{"formula": "hexafluoroacetylacetone (enol) adsorbed on amorphous InGaZnO4 with 6.9 OH per nm²", "case": "coverage 0.86 per nm², reacted: split into C5HO2F6 (on Ga) and H (on O), 1 O-H bond opened", "xc": "RPBE-D3//r²SCAN+rVV10", "remark": "not checked against measurements; one small patch, and a learned potential made the glass; the surface is metastable, as it has a lower form; other products may be lower", "reactive adsorption energy from the gas (negative if exothermic) [eV]": -1.53}
{"formula": "hydroxylated m-HfO2(-111) slab with 2.3 singly coordinated and 2.3 bridge-bonded OH groups per nm² of surface", "case": "surface Hf atom (bonded to 6 O; 1.5 Å below the adsorbate-free surface's top heavy atom) beside the adsorbed product of the step O-H* + (O)2Hf(C5H5)(NMe2)* → (O)3Hf(C5H5)* + HNMe2 (earlier: HfCp(NMe2)3 binds at O-H and loses NMe2 as HNMe2, then the grafted group loses NMe2 as HNMe2 to another O-H), adsorbate coverage of 0.76 per nm²", "xc": "HSE06 ΔSCF on r²SCAN+rVV10 geometries", "remark": "its lab check passed, but had no case like this; the product may have lower forms; less sure for a transition metal in a compound", "XPS chemical shift of Hf 4f7/2 from the substrate component [eV]": 0.45}